Computed values

DFT (r2SCAN) predicts that orthorhombic YSeI [No. 59] has a density-of-states mass of the electrons of 2.73 mₑ, an electron mass in the lightest direction of 0.77 mₑ, an electron mass in the heaviest direction of 1.86 mₑ, an electrons' distance to the next band at their edge of 0.08 eV, a density-of-states mass of the holes of 1.52 mₑ and a hole mass in the lightest direction of 0.74 mₑ.

r2SCAN+rVV10 predicts that NiAs-type magnesium telluride [No. 194] has a density-of-states mass of the electrons of 0.48 mₑ, an electron mass in the lightest direction of 0.24 mₑ, an electron mass in the heaviest direction of 0.34 mₑ, an electrons' distance to the next band at their edge of 5.00 eV, a density-of-states mass of the holes of 0.95 mₑ and a hole mass in the lightest direction of 0.23 mₑ.